formula; symmetry; system; functional; remark; result
a Si vacancy near the interface of SiO2 on 4H-SiC(11-20); -; 0.7 Å into the 4H-SiC from interface 1, at a site bonded to 3 C + 1 O; DFT-HSE06; "one site in one model; a metastable level; the defect moves or rebonds away from this site; includes a wider rearrangement of the stack; its rebonding leaves an atom further out short of a bond; this method missed its lab check"; "trap energy E_T − E_V for the 0/-1 transition, with E_V of 4H-SiC 2.81 eV; E_C − ε(0/-1) of 4H-SiC 0.32 eV; trap energy E_T − E_V for the 0/-1 transition, with respect to the a-SiO2 valence band 5.22 eV; E_C − E_t (0/-1, a-SiO2) 2.25 eV"
zinc-blende gallium arsenide; -; vacancy-Sn pair (V_Ga–Sn_Ga), charge 0, spin 1, about Cs symmetry, nucleus: As with 3 Ga at 2.44 to 2.46 Å, with the most spin; PBEsol on HSE06 geometries; "probably depends on the cell's size; rough, as it's sensitive to the k-mesh"; quadrupole coupling constant e²qQ/h of ⁷⁵As 19.8 MHz
hexagonal lanthana; #164; H-vacancy pair (H_i–V_La), charge -2, C1 but nearly Cs symmetry, local vibrational mode: the highest of 3, mainly a stretch of O-H; DFT-r2SCAN; -; "mode frequency (harmonic) 3727 cm⁻¹; wavenumber ν̃ in the harmonic approximation for ²H on the defect's H site 2713 cm⁻¹; harmonic wavenumber after ¹⁶O → ¹⁸O isotopic substitution of one oxygen atom 0.97 Å from the defect's hydrogen 3715 cm⁻¹"
bare Ir(111) surface; -; band of the W-Cl stretch of Cl bonded to W (one mode per cell) at the reacting site after the step WCl5 → WCl4* + Cl*, slab model with a cell area of 1.0 nm²; r²SCAN+rVV10; the product may have lower forms; "average bond length for the stretching mode 2.284 angstrom; Cartesian force constant of the bonded pair projected onto the bond axis 12.9 eV/Å²"
thermal ALD of ScSi on Sc/Si-terminated ScSi(010) (axes c < a < b) from Sc(Me-amd)Cp2, then SiH2Cl2; -; doses: 10 Pa for 2 s then 100 Pa for 10 s, with 5 s purges, Me-amd: N,N'-dimethylacetamidinate; a mean-field microkinetic model on optB88-vdW//rev-vdW-DF2 (worse than guessing on published processes); "this model missed its lab check; the model has no silicide that is richer in Si; the precursor already loosens a ligand as it lands; the model has no sink for the precursor's carbon, so any that stays limits growth; no growth of ScSi, with solid SiC favoured; that may be false, as this functional puts deposition too far uphill"; "net Sc GPC at 100 °C 0.00 atoms/nm²; net Sc GPC at 200 °C 0.00 atoms/nm²; net Sc GPC at 300 °C 0.00 atoms/nm²; net Sc GPC at 400 °C 0.00 atoms/nm²"
a single Sb adatom on Rh(111); -; -; transition-state theory on PBEsol; the same calculation in r2SCAN+rVV10 missed its lab check on barriers; "Γ_hop per path in the easiest direction at 25 °C 4.8e+08 s⁻¹; Γ_hop per path in the easiest direction at 100 °C 2.6e+09 s⁻¹; Γ_hop per path in the easiest direction at 250 °C 1.7e+10 s⁻¹; Γ_hop per path in the easiest direction at 400 °C 5e+10 s⁻¹"
amorphous In-Zn oxide (In:Zn = 1:5); -; "O atom (bonded to 4 Zn; 3.78 Å from the defect) at an O vacancy (charge 0; the missing O was bonded to 1 In and 3 Zn; nearest metals Zn at 1.6 Å, Zn at 2.1 Å, Zn at 2.3 Å, In at 2.6 Å and Zn at 3.3 Å)"; HSE06 on r²SCAN geometries; "such values missed their lab check; a learned potential made the glass"; ¹⁷O C_Q 1.38 MHz
protolysis reaction PtF6(g) + (CH3)2NNH2(g) → Pt(CH3N(CH3)NH)F5(g) + HF(g); -; -; r²SCAN-D4//ωB97X-D3(BJ); "the same calculation in ωB97M-V missed its lab check on activation energies; one step's saddle wasn't found in DFT; strong spin-orbit coupling is left out"; H(TS) − ΣH(isolated starting reactants) at 298 K for step 2 of 2 on the singlet path -304.5 kJ/mol
gas-phase protolysis Pt(CH3)3Cp + PH3 → Pt(CH3)2(PH2)Cp + CH4; -; -; transition-state theory with Eckart tunneling on PW6B95-D3(BJ)//ωB97X-D3(BJ); the same calculation in ωB97M-V missed its lab check on rates; "log₁₀ of the second-order rate constant (cm³ molecule⁻¹ s⁻¹) in the infinite-pressure limit at 100 °C -38.0; log₁₀ of the second-order rate constant (cm³ molecule⁻¹ s⁻¹) in the infinite-pressure limit at 200 °C -32.9; log₁₀ of the second-order rate constant (cm³ molecule⁻¹ s⁻¹) in the infinite-pressure limit at 300 °C -29.5; log₁₀ of the second-order rate constant (cm³ molecule⁻¹ s⁻¹) in the infinite-pressure limit at 400 °C -27.1"
C; Fd-3m; Be on C's site next to Be on C's site, charge +1, spin 1/2, about Cs symmetry, nucleus: C with 4 C at 1.54 to 1.56 Å, 2.46 Å from the atom with the most spin; DFT-HSE06; -; "¹³C Fermi contact term a 12.2 MHz; dipolar part of the ¹³C hyperfine interaction, (A∥ − A_iso)/2 3.75 MHz; atomic spin population (Voronoi partitioning) 0.025 electrons; s-projected spin magnetization within the atom's PAW sphere 0.002 electrons; PAW-sphere p spin population of the atom 0.019 electrons"
gaseous IrO2I2; -; name: diiododioxoiridium; binary-encounter-Bethe (BEB) theory on G0W0 levels//ωB97X-D3(BJ); not checked against measurements; "total electron-impact ionization cross section Q_ion(70 eV) 18.4 Å²; total electron-impact ionization cross section Q_ion(100 eV) 17.7 Å²; total electron-impact ionization cross section Q_ion(200 eV) 13.9 Å²; total electron-impact ionization cross section Q_ion(500 eV) 8.15 Å²; total electron-impact ionization cross section Q_ion(1000 eV) 4.94 Å²"
Cu(100) with adsorbed H2O2 and no other surface species or termination layer; -; coverage 0.99 per nm², reacted: split into 2 × OH (on Cu), 1 O-O bond opened; rev-vdW-DF2; "the same calculation in r2SCAN+rVV10 missed its lab check; other products may be lower"; energy of reactive adsorption from the gas phase, negative for exothermic adsorption -3.89 eV
Ru in place of one Ta atom 0.9 Å below the N-terminated ε-TaN(10-11) surface; -; -; r²SCAN+rVV10 on rescaled rev-vdW-DF2 geometries; the same calculation in rev-vdW-DF2 missed its lab check on pure metals; "Ru-for-Ta substitution energy vs. solid ruthenium and tantalum 2.23 eV; segregation energy relative to the equivalent site 3.3 Å below the surface (negative if this site is favored) -0.90 eV"
bare Al(111); -; intact adsorbed WF6, coverage 0.91 per nm²; r²SCAN on r²SCAN+rVV10 geometries; "partly dissociated, with a bond stretched by over 18%; at best metastable, as a reacted form is lower"; electron work function (EWF) with adsorbate 5.14 eV
amorphous InGaZnO4 surface model (OH coverage = 6.9 nm⁻²); -; "band of the Si-Cl stretch of Cl bonded to Si (mixed with the Si-Si stretch of Si bonded to three Cl and Si; the higher in wavenumber of 2 such; one mode per cell) at the reacting site after the step O-H* + O-Si(SiCl3)Cl2* → (O)2Si(SiCl3)Cl* + HCl (earlier: Si2Cl6 binds at O-H and loses Cl as HCl; SiCl3 = trichlorosilyl), slab model with a cell area of 1.2 nm²"; rev-vdW-DF2; "one small patch, and a learned potential made the glass; the product may have lower forms"; average bond length for the stretching mode 2.057 angstrom
C-precovered Mo(321) (9.0 C per nm²) with adsorbed CN; -; periodic surface cell of 1.11 square nanometres; rev-vdW-DF2; "the surface itself rearranges; the search may have missed a lower arrangement of the layer; may include a further rebuilding of the surface"; work function change upon adsorption, ΔΦ 0.07 eV
tetragonal ordered In0.5Al0.5P; #115; interstitial Ru; DD-RSH-CAM; "a lower state may be missing; less sure for a partly filled d or f shell; this method missed its lab check"; "(1+/2+) charge transition level above the VBM 0.53 eV; (1+/2+) charge transition level below the CBM 1.84 eV; (0/1+) charge transition level above the VBM 1.01 eV; (0/1+) charge transition level below the CBM 1.36 eV"
monoclinic hafnia; -; N-Nb pair (N_i–Nb_Hf), charge +1, spin 1/2, about C1 symmetry, nucleus: Nb with 7 O at 1.98 to 2.29 Å and 1 N at 2.09 Å, part of the defect, 2.09 Å from the atom with the most spin; r²SCAN on HSE06 geometries; "not checked against measurements; this charge is never the stable one; the sign means little, as η is near 1"; eQV_zz/h of the ⁹³Nb nucleus 63.9 MHz
pre-reactive complex for gas-phase ligand exchange between ZrHF3 and BH3 to form ZrH2F2 and BH2F; -; singlet state; ωB97X-D3(BJ); -; "S − S(separated reactants) at 298 K and 1 bar -147.1 J/(mol K); Zr–B bond length (additional bond between the reactants) 2.31 angstrom; order of the additional zirconium-boron bond between the two reacting species from Mayer analysis 0.52; Zr–H bond length (additional bond between the reactants) 2.15 angstrom; order of the additional zirconium-hydrogen bond between the two reacting species from Mayer analysis 0.23; H–B bond length (additional bond between the reactants) 1.25 angstrom"
polar o-HfO2 co-doped on the cation sublattice with La (3.12%) and P (3.12%); -; 0 GPa, one Hf30LaPO64 quasirandom supercell, spatially uniform +P to −P switching, tetragonal pathway; DFT-PBEsol; "not checked against measurements; the tetragonal structure is distorted"; "ferroelectric switching energy barrier 34.0 meV per formula unit; energy of the switched state relative to the initial state, with the dopant sites unchanged -11.6 meV per formula unit; ferroelectric polarization P_s along c, half of the total reversal 2P_s 46.8 μC/cm²"
diamond cubic Si; Fd-3m; Pt on Si's site next to interstitial Na, in its lowest form at each charge; DFT-r2SCAN; the spin is unsure; "relaxation volume for q = -1, E_F at the VBM 12.5 Å³; defect relaxation volume in charge state -1 at E_F = E_CBM 15.4 Å³; (dE_f/dε_∥)_min over orientations, (001) biaxial strain, tension positive, q = -1, E_F = E_VBM -254 meV/%; (dE_f/dε_∥)_max over orientations, (001) biaxial strain, tension positive, q = -1, E_F = E_VBM -17 meV/%; strain sensitivity of the defect formation energy under [110] uniaxial tensile stress, signed minimum over orientations (q = -1, Fermi level at VBM) -124 meV/%; upper limit over orientations of the formation energy vs. tensile strain slope, uniaxial stress along [110], charge -1, Fermi energy at the valence band edge -8 meV/%"
the reaction Mo((CH3)3CN)2(N(CH3)2)2* → Mo((CH3)3CN)2(N(CH3)2)* + N(CH3)2* on Si-terminated tetragonal MoSi2(112) precovered with 19.4 Mo per nm²; -; 1.65 nm² cell; r²SCAN+rVV10//rev-vdW-DF2; "the same calculation in rev-vdW-DF2 missed its lab check on clean surfaces' barriers; no saddle, as the path falls straight to the products"; apparent activation energy along the proposed path, relative to the reactant in the gas phase -6.93 eV
wurtzite GaN; P63mc; As on N's site next to Zn on Ga's site, in its lowest form at each charge; DFT-HSE06; not checked against measurements; "relaxation volume for q = -1, E_F at the VBM 18.3 Å³; defect relaxation volume in charge state -1 at E_F = E_CBM 12.2 Å³; change in formation energy per unit tensile biaxial strain in the (001) plane for charge state -1 with the Fermi level at the valence band maximum -311 meV/%; strain sensitivity of the defect formation energy under [100] uniaxial tensile stress, signed minimum over orientations (q = -1, Fermi level at VBM) -110 meV/%; upper limit over orientations of the formation energy vs. tensile strain slope, uniaxial stress along [100], charge -1, Fermi energy at the valence band edge -104 meV/%"
Se-doped AlSb (F-43m, 6.25% of Sb sites substituted, 1.1×10²¹ cm⁻³); -; periodically repeated neutral impurity, at the pure host's r2SCAN+rVV10 lattice constants, SOC not included; DFT-r2SCAN; not checked against measurements; "unfolded spectral weight at the Fermi level 65 %; proportion of the band's wavefunction weight on Se sites at E = E_F 7.3 %; projected weight of the undoped band on the atom to be replaced, at the Fermi surface 3.4 %"
Ge on W's site in amorphous W39Si23N38; -; mean over sites; DFT-r2SCAN; "not checked against measurements; a learned potential made the glass; some hops don't start from their lowest state; some hops differ from the host atom's; sites were chosen for an easy hop of the host's atom"; solute–vacancy binding energy for an adjacent W vacancy (positive = attraction) 0.21 eV
3C-SiC; F-43m; Zn on Si's site, 3C polytype, charge 0, spin 1, about C3v symmetry, nucleus: Zn with 4 C at 1.96 to 2.09 Å, part of the defect, 2.08 Å from the atom with the most spin; DD-PBE0 on HSE06 geometries; -; "⁶⁷Zn quadrupolar coupling constant C_Q -42.1 MHz; atomic spin population (Voronoi partitioning) 0.156 electrons"
(0001)-oriented wurtzite-phase ZnO, surface-hydroxylated to 5.6 bridging OH groups/nm²; -; "surface O atom (bonded to H and Zn, and to Sn of the adsorbate; donating an H bond to O; 0.6 Å above the adsorbate-free surface's top heavy atom) beside the adsorbed product of the step O-H* + SnMe(NMe2)3 → O-SnMe(NMe2)2* + HNMe2, θ = 0.92 nm⁻²"; r²SCAN ΔSCF on r²SCAN+rVV10 geometries; "its lab check passed, but had no case like this; the slab has an unscreened polarization field; the slab's own field lowers the top's lines by roughly 0.2 eV against the substrate's; the product may have lower forms"; "O 1s binding energy (referenced to the vacuum level of the adsorbate-free surface, calibrated to one measured line) 534.45 eV; O 1s relative binding energy (substrate line set to zero) 1.17 eV; initial-state O 1s chemical shift referenced to the substrate signal 0.28 eV"
α-cristobalite SiO2(101) slab bearing 4.9 single silanols (≡Si-OH) per square nanometer of surface; -; "band of the Si-O stretch of OH bonded to Si (mixed with the motion of the slab's own bonds; the lower in wavenumber of 2 such; 2 modes per cell) at the reacting site before the step O-HfCl3* + O → O-HfOCl2* + Cl (earlier: HfCl4 binds at O-H and loses Cl as HCl), slab model with a cell area of 1.6 nm²"; DFT-PBEsol; -; average bond length for the stretching mode 1.641 angstrom
amorphous Ga-Zn-O with Ga:Zn = 1:5; -; O atom (neighbours Zn at 1.90 Å (which has 3 O), Zn at 1.93 Å (3 O), Zn at 1.95 Å (5 O), Zn at 2.04 Å (5 O)), no defects, quench #2, broadening = 1 eV, energy calibrated to expt. ZnO peak; r²SCAN with half a core hole; "not checked against measurements; a learned potential made the glass"; "O K-edge absorption intensity at the top of peak 1 of 3 (as a cross section) 0.79 Mb; O K-edge XAS peak cross-section (peak 2 of 3) 1.15 Mb; peak absorption cross section σ_peak at the oxygen K edge (3rd peak out of 3) 0.66 Mb"
amorphous In-Ga-Zn-O (In:Ga:Zn = 1:4:1); -; "O atom (bonded to 1 In and 2 Ga; 3.64 Å from the defect) at interstitial H (charge -1; as a hydroxyl; nearest metals Ga at 2.3 Å, Zn at 2.6 Å, Ga at 2.6 Å, In at 2.8 Å and Zn at 2.9 Å)"; LAK on r²SCAN geometries; "such values missed their lab check; a learned potential made the glass; metals trap two of the electrons, and in HSE06 such forms are almost never as stable as charge +1; includes a lasting rearrangement of the glass"; ¹⁷O C_Q 4.03 MHz
Ca and Sn co-doped wurtzite GaN (16.7% and 16.7% of cation sites, respectively); -; stress-free, one Ga32Ca8Sn8N48 SQS, most favourable unconstrained ferroelectric reversal path identified in a cell of 48 f.u.; DFT-PBEsol; not checked against measurements; ferroelectric switching energy barrier 75.6 meV per formula unit
bare β-Si3N4(0001); -; Cl atom (bonded to Si of the surface) of reacted SiHCl3 (split into Cl2HSi (on N and Si) and Cl (on Si)), coverage 0.67 per nm²; r²SCAN ΔSCF on r²SCAN+rVV10 geometries; "not checked against measurements; the surface is metastable, as it has a lower form; other products may be lower"; "Cl 2p3/2 binding energy minus that of Cl bonded to Si in gaseous SiHCl3 -1.55 eV; Cl 2p3/2 CLS in the initial-state approximation, relative to Cl bonded to Si in isolated SiHCl3 molecules -0.22 eV; screening contribution to the Cl 2p3/2 binding energy shift with respect to Cl bound to Si in gaseous SiHCl3 -1.33 eV"